[optB88-vdW on rev-vdW-DF2 geometries] unmodified silver (111), ordered monolayer of the amine C8H19N (R-NH2 → RNH2*, R = octyl) (remark: not checked against measurements; a small difference, which magnifies errors; at one density or more, not every molecule is bonded to the surface): reaction energy ΔEr per molecule inserted into the monolayer (from 3.97 to 4.63 molecules/nm², negative if downhill) = -1.3 eV, reaction energy ΔEr per molecule inserted into the monolayer (from 4.63 to 5.56 molecules/nm², negative if downhill) = -2.1 eV
[HSE06] cubic Y2O3, defect pair of Zr substituting for Y and a missing O atom, charge-state-specific ground-state geometry (remark: not checked against measurements): (+1/0) defect level above the top of the valence band = 4.97 eV, d(ET − EV)/dp, +1/0 level = 16 meV/GPa, pressure derivative of the (+1/0) level depth below the conduction-band minimum = 13 meV/GPa
[r2SCAN with a full core hole] a-In–Ga–Zn–O with cation ratio In:Ga:Zn = 1:4:1, O atom (of a hydroxyl; neighbours Ga at 1.85 Å (which has 4 O), In at 2.11 Å (5 O); H at 1.020 Å; 1.02 Å from the defect) at interstitial H (charge +1; as a hydroxyl; nearest metals In at 2.4 Å, Ga at 2.5 Å, Ga at 2.6 Å, Ga at 2.8 Å and Ga at 3.0 Å) (remark: such values missed their lab check; a learned potential made the glass): O K-edge XAS onset shift vs. the same atom in the defect-free structure = 2.30 eV, O K-edge absorption centroid shift relative to the same atom without the defect = 1.49 eV
[r2SCAN+rVV10] bare Si(100), with buckled dimers (p(2×2)), C atom (in C12H29N3Ta; bonded to 3 H and C; 1.6 Å above the adsorbate-free surface's top heavy atom; one of 2 alike) of reacted Ta(NtBu)(NEt2)3 (split into C12H29N3Ta (on Si) and C4H10N (on Si)), coverage 0.42 per nm² (remark: other products may be lower): d(C–H) = 1.09 angstrom, d_C-C = 1.52 angstrom
[PBEsol on HSE06 geometries] α-Al2O3, defect pair of Hf substituting for Al and Si substituting for Al, charge +1, spin 1/2, about C3 symmetry, nucleus: Hf with 6 O at 2.04 to 2.07 Å, part of the defect, 2.7 Å from the atom with the most spin (remark: this charge is never the stable one): spin density integrated over the atom's Voronoi cell = 0.123 electrons
[PW6B95-D3(BJ)//ωB97X-D3(BJ)] product complex of the gas-phase ligand exchange Ir(cod)Cp + Al(CH3)3 → Ir(CH3)(cod) + Al(CH3)2Cp, singlet; cod: 1,5-cyclooctadiene (remark: not checked against measurements): H − H(separated reactants) at 298 K = 3.5 kJ/mol
[r2SCAN+rVV10] GaAlSb2 (space group P-4m2), Ir substituting for Al, chemically ordered alloy: nearest-neighbour Ir–Sb distance, charge state +1 = 2.55 angstrom, Ir off-site displacement, q = +1 = 0.03 angstrom
[rev-vdW-DF2//r2SCAN+rVV10] atomic N adsorbed on graphite(0001), surface coverage 0.77 /nm² (remark: not checked against measurements): adsorption energy E_ads (negative = exothermic) = -0.73 eV, adsorption energy E_ads, with ½ E(N2) as the adsorbate reference = 4.42 eV